DFT results

1. TlAgS2 (space group I-42d): DFT-HSE06 theoretical minimum direct band gap 0.39 eV
2. hexagonal SrAlSn (space group P6_3/mmc): DFT-r2SCAN net magnetization 0.00 μB per atom
3. hexagonal Pt2InBi (space group P-6m2): DFT-r2SCAN net magnetization 0.00 μB per atom
4. trigonal BeHfN2 (space group P3m1): DD-RSH-CAM with spin-orbit coupling theoretical DD-RSH-CAM Eg(min. direct) − Eg(fundamental) 0.81 eV